Calculated properties

formula & symmetry & system & measured & theory & remark & calculated band gap [eV] \\
\hline
YYbAl$_{2}$O$_{6}$ (yttrium ytterbium aluminum oxide) & P$\bar{3}$m1 & +3.6% shear, axes [1$\bar{1}$00] and [0001] & - & PBE0 & 4f levels left out & 6.13 \\
RuFe & Cm & - & - & WC & doubtful & 0.00 \\
NaNO$_{2}$ & Imm2 & +0.8% uniaxial strain parallel to [001] & unstrained NaNO2 (Imm2): optical gap = 3.14 eV (single crystal, 298 K, approximate, optical absorption edge) & GLLB-SC & - & 4.55 \\
Cu-In-Sn compound Cu$_{2}$InSn & P4/mmm & in the Ag$_{2}$InSn lattice & - & PBE & - & 0.00 \\
GeSiO4 & Cmmm & - & - & HSE06@PBE & - & 5.04 \\
W2Mo2S7Se & P3m1 & at 2 GPa & - & LDA & - & 0.63 \\
ordered Zr$_{0.25}$Ti$_{0.75}$O$_{2}$ & Cm & (100)-plane biaxial strain: +2.4% & - & PBEsol & - & 2.71 \\
PdPtSbNa & P3m1 & in the PdPtSbBi lattice & - & PBE & - & 0.00 \\
ordered W$_{0.75}$Mo$_{0.25}$SSe & Pm & +1.5% [010] uniaxial strain, lateral dimensions fixed & - & HSE06@PBE & - & 1.19 \\
YScInN$_{3}$ (yttrium scandium indium nitride) & P3m1 & - & - & PBEsol & - & 1.10 \\
Ga2AlSb3 & P3m1 & - & - & PBEsol & - & 0.24 \\
In6SbAs2P3 & P31m & -2% biaxial strain in the (0001) plane & - & PBEsol0 & - & 1.04 \\
TiO2 & Fd-3m & on the lattice of SnO2 & unstrained TiO2 (phase not stated): band gap = 3.2 eV & r²SCAN & - & 3.02 \\
MgAl$_{2}$H$_{8}$ (magnesium aluminum hydride) & P$\bar{3}$m1 & - & - & rev-vdW-DF2 & - & 4.46 \\
cubic K3Bi & Fm-3m & - & - & HSE06 & - & 0.74 \\
PbGe$_{9}$ (lead germanide) & Imm2 & -4.5% [100] uniaxial strain, lateral dimensions fixed & - & PBEsol+SOC & - & 0.00 \\
BaTiO$_{3}$ (barium titanium oxide) & Pm$\bar{3}$m & in the SrTiO$_{3}$ lattice & unstrained BaTiO3 (Pm-3m): band gap = 3.41 eV (thermal gap from high-temperature equilibrium conductivity (above 600 C), conductivity minimum vs PO2) & rSCAN & - & 2.30 \\
K$_{2}$MnF$_{6}$ (potassium manganese fluoride) & Fm$\bar{3}$m & in the Rb$_{2}$MnF$_{6}$ lattice & - & HSE06 & - & 5.54 \\
MgCaCl$_{4}$ (magnesium calcium chloride) & - & ultrathin sheet & - & PBE & - & 5.50 \\
V$_{2}$MnCoAs$_{2}$ (vanadium manganese cobalt arsenide) & R3m & - & - & HSEsol & - & 1.12 \\
S & P3$_{1}$21 & - & S (native sulfur, Fddd): band gap = 2.6 eV (approximate) & HSE06 & - & 2.95 \\
GeBi2STe3 & - & sheet & - & HSE06 & - & 0.52 \\
Mo$_{3}$SnSe$_{8}$ (molybdenum tin selenide) & Pmm2 & in the Mo$_{3}$SnS$_{8}$ lattice & - & rev-vdW-DF2 & - & 0.00 \\
In3GaN4 & P3m1 & +1.6% uniaxial strain along [0001], other dimensions held & - & PBEsol & - & 0.00 \\